Crystal & Case & Functional & Remark & Transition level above valence band of β-Ga2O3 (+2/+1) [eV] \\
\hline
oxygen vacancy near the a-Al2O3/β-Ga2O3(-201) interface & 4.4 Å from interface 2 in a-Al2O3, coordinated by 3 Al & TASK & one site in one model; a nearby site is lower; a lower state of another sort isn't counted; a lower structure may be missing; the same calculation in HSE06 missed its lab check & 3.57 \\